Calculated properties

We ran optB86b-vdW on a bilayer of H-MoSTe (Te-Mo-S from the bottom) on WSe2 in AbA AbA stacking (stacking written from the bottom layer up, anion sites capitalized, lattice mismatch fully accommodated by strain) (remark: not checked against measurements; sensitive to the choice of valence shells) and found that its relative energy with respect to AbA BcB stacking is 65.50 meV per unit cell and its vertical distance between the nearest atomic planes of adjacent layers is 3.973 angstrom. When a Hf atom (in C6H18HfN3; bonded to 3 N, and to O of the surface) of the adsorbed product of the step O-H* + Hf(NMe2)4 → O-Hf(NMe2)3* + HNMe2 on Ge(100)-(2×1), with one OH and one H on each dimer, and every OH on the same side of the row (coverage 0.78 per nm²) is calculated with PBEsol ΔSCF on r²SCAN+rVV10 geometries (remark: not checked against measurements; the product may have lower forms; less sure for a transition metal in a compound), the ΔEb(Hf 4f7/2) with respect to Hf with 4 N nearest neighbors in gaseous Hf[N(CH3)2]4 is -0.32 eV. We ran r2SCAN meta-GGA on Ag in Fm-3m (in shear on (110) along [1-10], other stresses relaxed) (remark: so low a stress is rough, and there may be a later peak) and found that its shear stress (true) at 1.4% applied shear strain is 0.20 GPa, its shear stress (true) at 3.5% applied shear strain is 0.49 GPa, its shear stress (true) at 7% applied shear strain is 0.93 GPa, its shear stress (true) at 10.5% applied shear strain is 1.25 GPa, its shear stress (true) at 12.2% applied shear strain is 1.34 GPa and its shear stress (true) at 14% applied shear strain is 1.37 GPa. When gaseous O2CH (name: the neutral radical of the formato ligand) is calculated with B2GP-PLYP-D3(BJ)//ωB97X-D3(BJ) (remark: not checked against measurements), the vertical IP is 12.00 eV, the adiabatic ionization potential with rearrangement of the cation is 7.35 eV, the VEA is 3.31 eV and the vertical detachment energy of the anion is 3.87 eV. When an N vacancy in a stack of amorphous Al2O3 between TiN(001) electrodes (4.2 Å inside the electrode from interface 1, at a site bonded to 6 Ti, 8.6×10¹³ per cm²) is calculated with DFT (PBEsol) (remark: one site in one model; only its sign was checked against measurements), the ΔΦB,n (> 0 when the effective work function increases) is 0.02 eV. When the gas-phase reaction BHCl2 → BCl2 + H is calculated with r²SCAN+rVV10//PBE0-D3(BJ) (remark: not checked against measurements), the enthalpy of reaction at 298 K is 413.9 kJ mol⁻¹. When an In atom (bonded to 6 O; 3.80 Å from the defect) at an O vacancy holding one H (charge +1; as H on metal; the missing O was bonded to 1 In and 2 Ga; nearest metals Ga at 1.8 Å, In at 2.0 Å, Ga at 2.7 Å, Zn at 3.2 Å and In at 3.3 Å) in amorphous phase of In-Ga-Zn-O with 2:1:1 cation stoichiometry is calculated with HSE06 on r²SCAN geometries (remark: such values missed their lab check, which had only other elements; a learned potential made the glass), the ¹¹⁵In C_Q is -113 MHz. When a Ga vacancy near the interface of Al2O3 on GaN(0001) (3.4 Å into the GaN from interface 1, the Ga face, (0001), of GaN against Al2O3, at a site bonded to 4 N) is calculated with HISS (remark: one site in one model; the same calculation in HSE06 missed its lab check), the U_eff (q = -1) is 0.25 eV.